Task: estimate the LAK on r²SCAN geometries result for an In atom (bonded to 5 O; to 6 O without the defect; 2.70 Å from the defect) at an O vacancy (charge 0; the missing O was bonded to 3 In and 1 Zn; nearest metals Zn at 1.8 Å, In at 2.1 Å, In at 2.6 Å, In at 2.7 Å and Ga at 3.1 Å) in amorphous indium gallium zinc oxide with an atomic ratio of In:Ga:Zn = 4:2:3 (remark: such values missed their lab check, which had only other elements; a learned potential made the glass).
Answer: C_Q(¹¹⁵In) -175 MHz

Q: What does LAK ΔSCF on r²SCAN geometries give for a Zn atom (neighbours O at 1.88 and 1.96 Å; H at 1.59 Å; nearest metal Zn at 2.66 Å; 1.59 Å from the defect) at an O vacancy holding two H (charge +2; as one H on metal and a hydroxyl; the missing O was bonded to 1 In and 2 Zn; nearest metals Zn at 1.9 Å, In at 2.2 Å, Zn at 2.4 Å, In at 3.1 Å and Zn at 3.6 Å) in amorphous indium gallium zinc oxide with an atomic ratio of In:Ga:Zn = 2:1:3 (remark: not checked against measurements; a learned potential made the glass; without the cell's charged background, about 0.2 eV higher per unit of positive charge)?
A: The Zn 2p binding energy relative to the average for zinc in the defect-free film is 1.25 eV.

Q: What does rev-vdW-DF2 give for the formation of dmap* and BH₂* from BH₂OCH(CH₂N(CH₃)₂)(CH₃)* on the (111) surface of copper (dmap: 1-dimethylamino-2-propoxide) (remark: not checked against measurements)?
A: The reaction energy relative to isolated adsorbed species, without coadsorbate interactions is 0.85 eV.

Q: What does PBE0-D3(BJ)//ωB97X-D3(BJ) give for the gas-phase dissociation GeMe3(NCO) → GeMe3 + NCO (remark: not checked against measurements)?
A: The energy required to break the bond at T = 0 K is 4.48 eV.